First-principles data

crystal, system, method, remark, average metal–oxygen bond distance for O bonded to 3 cations on the side with the lower vacuum level [Å], average QTAIM atomic charge of O coordinated to 3 cations at the surface with the lower vacuum level [e], mean bond length of peroxide O bound to 2 cations (at the face with the lower vacuum level) [Å], mean Bader charge of peroxide O bound to 2 cations (at the face with the lower vacuum level) [e]
"m-ZrO2 (-101) slab in vacuum (P21/c, 8 cation layers)", "peroxide-type oxygen adsorption on both sides, 1 O per side per 35 Å² cell", r2SCAN+rVV10, not checked against measurements, 2.12, -1.30, 2.21, -0.68